DFT results

* Ca2Al2O5 (space group Ima2), Co substituting for Ca, 1 in 8: GGA-PBEsol cell spin magnetic moment 3 μB, largest local spin magnetic moment μ_spin 2.510 μB
* tetragonal lead titanate, vanadium substitutional on titanium, V doping level: 12.5%: LDA+U cell spin magnetic moment 1 μB, largest local spin magnetic moment μ_spin 0.976 μB
* MoO₃ (molybdenum trioxide) (space group Pnna, No. 52), neutral fluorine in an interstitial position (Fᵢ), periodic cell with 32 atoms: HSE06 hybrid DFT (remark: doubtful) cell spin magnetic moment 0.000 μB, largest local spin magnetic moment μ_spin 0.153 μB
* LaAg₃Sb₂ (space group P3̄m1, No. 164), neutral lanthanum antisite on the silver site (La_Ag) (6-fold site), periodic cell with 36 atoms: DFT-LDA (remark: doubtful) cell spin magnetic moment 0.000 μB, largest local spin magnetic moment μ_spin 0.000 μB